Pd2BiSb [P-6m2], (11-20) surface, 6.3 Å film / GGA-PBE / vacuum work function: 4.39 eV
Fe2NiRu [P4/mmm], (110) surface, slab thickness = 4.2 Å / GGA-PBE / vacuum work function: 4.70 eV